Calculated properties

Q: What does r²SCAN+U+rVV10 give for monoclinic K₂LiTiBr₆ [P2₁/c]?
A: The 3p orbital population per K atom (occupied states) is 6.0, the VBM-referenced center of mass of the occupied K 3p partial DOS is -12.71 eV, the 3d orbital population per Ti atom (occupied states) is 2.4, the VBM-referenced center of mass of the occupied Ti 3d partial DOS is -2.13 eV, the 4p orbital population per Br atom (occupied states) is 5.6 and the VBM-referenced center of mass of the occupied Br 4p partial DOS is -2.28 eV.

Q: What does r²SCAN shifted to the HSE06 gap give for orthorhombic SrGa₂B₂O₇ [Cmcm]?
A: The lowest photon energy with direct absorption coefficient α_dir ≥ 1 μm⁻¹ is 6.16 eV, the theoretical absorption edge offset above E_g is 0.14 eV, the lowest photon energy with direct absorption coefficient α_dir ≥ 10 μm⁻¹ is 6.95 eV, the linear absorption coefficient (direct transitions, 589 nm) is 0.00 per μm and the ideal solar cell efficiency η (thickness L = 0.5 μm, direct absorption) is 0.0 %.